DFT results

When Ga in place of Si at the interface of C54-TiSi2(111) on Si(001) (1.12×10¹⁴ per cm²) is calculated with HSE06 (remark: an idealized interface; the same calculation in r2SCAN failed its lab check), the n-type Schottky barrier height is 0.50 eV and the p-type Schottky barrier height is 0.65 eV.
When GaAs0.6875Sb0.3125/In0.3125Al0.6875As on InP(001) is calculated with HSE06 + spin-orbit coupling, the conduction-band edge of In₀.₃₁₂₅Al₀.₆₈₇₅As above that of GaAs₀.₆₈₇₅Sb₀.₃₁₂₅ is 0.446 eV, the valence-band edge of GaAs₀.₆₈₇₅Sb₀.₃₁₂₅ above that of In₀.₃₁₂₅Al₀.₆₈₇₅As is 0.635 eV, the theoretical band gap Eg of GaAs₀.₆₈₇₅Sb₀.₃₁₂₅ is 0.628 eV and the theoretical band gap Eg of In₀.₃₁₂₅Al₀.₆₈₇₅As is 1.709 eV.
When a film of crystalline MoNb on amorphous Al₂O₃, interfacial oxygen 7 nm⁻² is calculated with r2SCAN (remark: a learned potential made the glass), the vacuum work function of the electrode cleaved from the insulator is 4.959 eV and the unrelaxed work of separation is 1.825 J m⁻².
We ran r²SCAN+rVV10 with HSE06 band edges on P4/mmm PdHg(111) on R-3m B6P(10-11) (remark: this method failed a lab check: a barrier's change between two metals on one substrate) and found that its n-type Schottky barrier height is 1.63 eV and its p-type Schottky barrier height is 1.57 eV.